DFT results

atomic I adsorbed on Ni-terminated δ-Ni2Si(100) (axes b < a < c) precovered with 13.4 Si per nm² (1.05 nm² cell) was studied in r2SCAN+rVV10//rev-vdW-DF2 (remark: the same calculation in rev-vdW-DF2 missed its lab check on clean surfaces; the surface itself rearranges), where its adsorption energy E_ads (negative = bound) equals -3.07 eV and its ΔΔE_ads vs. clean surface (positive = weaker binding) equals 0.17 eV.

The removal of one surface atom as H2O(g) on rearranged form of α-cristobalite SiO2(101) with NH2, after adsorbing 1.2 HF per nm² (1.63 nm² cell) was studied in r2SCAN+rVV10 (remark: not checked against measurements; an upper bound; the surface is metastable, as it has a lower form), where its energy of removal at the most favourable site found, using surface ligands where any are needed equals 4.31 eV.

Within r2SCAN, an O atom (bonded to 1 In and 2 Ga; 2.97 Å from the defect) at interstitial H (charge -1; as H on metal; nearest metals Ga at 1.6 Å, Ga at 2.0 Å, Ga at 2.9 Å, In at 3.0 Å and Zn at 3.3 Å) in amorphous InGaZnO_x (In/Ga/Zn molar ratio 1/3/6) (remark: not checked against measurements; a learned potential made the glass; usually not the lowest form at this charge; without the cell's charged background, about 0.2 eV higher per unit of positive charge; with the core hole its sign may differ) is found to have an O 1s BE shift (initial state only) vs. mean O BE of the defect-free film of 0.42 eV and an O 1s binding energy shift without final-state effects, relative to the same atom in the absence of the defect of 0.05 eV.

the complexation equilibrium Ag(C2H7NO)(H2O)⁺ + C2H7NO = Ag(C2H7NO)2⁺ + H2O in aqueous medium (ligand, in any protonation state: ethanolamine) was studied in ωB97M-V/SMD//B3LYP-D4 with no outer waters (remark: this method missed its lab check; the method's mean absolute error on like measurements is 9.3 log units), where its decadic logarithm of the complexation constant at 25 °C equals 5.4 and its standard reaction Gibbs energy at 25 °C equals -31.1 kJ mol⁻¹.

V_Ga-O_N in GaN (total magnetic moment 1 μB for q = -1 and 0 μB for q = -2) was studied in r2SCAN (remark: this method missed its lab check), where its charge-state transition level (1-/2-) referenced to the VBM equals 1.36 eV and its charge-state transition level (1-/2-) under the CBM equals 1.00 eV.

A C atom (in C11H24N3Zr; bonded to H, 2 C and Zr; one of 5 alike) of reacted ZrCp(NMe2)3 (turned into C11H24N3Zr (with H from the slab, on O)) on Si0.5Ge0.5(100) slab with one Si-bound OH and one Ge-bound H per dimer, alternating between the two sides of the row (at a coverage of 0.82/nm²) was studied in PBEsol ΔSCF on r2SCAN+rVV10 geometries (remark: its lab check passed, but had no case like this; one random arrangement of the alloy; other products may be lower), where its EB(C 1s) (adsorbate-free surface E_vac = 0, calibrated to one experimental line) equals 289.33 eV.

the Ge-Ge bond oxidation of Ge(GeH3)3-GeH3 (germanium cluster model) by H2O2 with HCl in aqueous solution (3 additional explicit water molecules, 1 M preassociated etchant, single-step oxidation) was studied in ωB97M-V/SMD//B3LYP-D4 (remark: this method missed its lab check; probably too high, as this functional overestimates saddles with a long O-O bond; ωB97M-V's barriers for Ge and SiGe are far above those from measured etch rates), where its maximum Gibbs energy rise from the reactants or any minimum to a later transition state at 25 °C equals 145.5 kJ mol⁻¹ and its common logarithm of the transition-state theory (TST) rate per bond per second with 1 molar pre-associated etchant at 25 °C equals -12.7.

substitutional Li on the Ru site in amorphous Ru50Ti50 (averaged over sites) was studied in PBEsol on r2SCAN geometries (remark: not checked against measurements; a learned potential made the glass; sites were chosen for an easy hop of the host's atom), where its impurity–vacancy binding energy with a neighboring V_Ru (positive values mean attraction) equals -0.28 eV.

A C atom (in C5H7O2; bonded to 3 H and C; one of 2 alike) of reacted acetylacetone (enol) (split into C5H7O2 (on Si) and H (on N)) on β-Si3N4 (10-10) surface without adsorbates (at a coverage of 0.76/nm²) was studied in HSE06 ΔSCF on r2SCAN+rVV10 geometries (remark: its lab check passed, but had no case like this; other products may be lower; less sure, as electrons probably drifted into a level that the hole pulls down), where its EB(C 1s) (adsorbate-free surface E_vac = 0, calibrated to one experimental line) equals 291.23 eV.

4H-SiC (P63mc) doped with 7.6×10²⁰ cm⁻³ Mn (1.56% of the Si sublattice) (periodic array of neutral dopants, site beside 4 C (quasi-cubic), at the undoped r2SCAN lattice, a competing form, moved to the site beside 4 C (hexagonal), site symmetry 3m) was studied in r2SCAN (remark: not checked against measurements), where its energy referenced to the most stable defect geometry with local symmetry 3m equals 0.02 eV, its interatomic distance from Mn averaged over its first nearest neighbors (1NN) equals 1.961 Å, its shortest nearest-neighbour bond length at the manganese atom equals 1.953 Å, its longest Mn nearest-neighbor bond length equals 1.964 Å, its Mn off-centering distance equals 0.01 Å and its net magnetic moment per dopant equals 3 Bohr magnetons.

An H atom (neighbours Ga at 1.59 Å (which has 3 O), Ga at 2.15 Å (4 O); nearest O at 2.50 and 2.64 Å) at an O vacancy holding one H (charge +1; as H on metal; the missing O was bonded to 3 Ga; nearest metals Ga at 2.0 Å, Ga at 2.0 Å, Ga at 2.2 Å, Ga at 3.1 Å and Ga at 3.3 Å) in Ga2O3 with an amorphous structure was studied in r2SCAN (remark: such values missed their lab check, which had only other elements; a learned potential made the glass), where its quadrupolar coupling C_Q(²H) equals 0.069 MHz and its quadrupolar asymmetry parameter ηQ equals 0.19.

Within r2SCAN, the 13 non-hydroxyl O atoms (those within 4 Å of the defect) at interstitial H (charge -1; as a hydroxyl; nearest metals Ga at 2.3 Å, Ga at 2.6 Å, In at 2.7 Å, Ga at 2.8 Å and Ga at 3.1 Å) in non-crystalline In-Ga oxide of metal composition In:Ga = 1:5 (remark: not checked against measurements; a learned potential made the glass; metals trap two of the electrons, and in HSE06 such forms are almost never as stable as charge +1; without the cell's charged background, about 0.2 eV higher per unit of positive charge) is found to have an initial-state contribution to the mean oxygen 1s binding-energy shift from the same atoms in the absence of the defect of -0.04 eV.